| Compound | Space group | Method | Electron drift mobility μ computed using AMSET at a carrier density of 10¹⁹ cm⁻³ and 600 K [cm2/V·s] |
|---|---|---|---|
| Cu2In2TeS3 | C2, monoclinic | AMSET without the carriers' screening of phonons (r2SCAN's bands fitted to HSE06's, with spin-orbit coupling) | 189 |
| Cd4ZnTe5 | R3m, rhombohedral | AMSET without the carriers' screening of phonons (r2SCAN's bands fitted to HSE06's, with spin-orbit coupling) | 144 |